compound	space group	case	functional	remark	result
Sc2GeSiO7	Cm, no. 8	-	PBE	doubtful	direction-averaged hole mass m_h (harmonic mean) 2.992 m0
Mg6S3SeTe2	Pmm2, no. 25	-	LDA	doubtful	direction-averaged hole mass m_h (harmonic mean) 0.666 m0
Ga4AlP5	R3m	+2.25% shear strain between [11-20] and [1-100]	PBEsol	-	direction-averaged hole mass m_h (harmonic mean) 0.240 m0; E(ε) − E(0) 1.787 meV/atom; shear stress τ 1.262 GPa
SnCd5O6	-	2D form	PBE	-	direction-averaged hole mass m_h (harmonic mean) 3.736 m0; in-plane ⟨Y_2D⟩ 28.17 N/m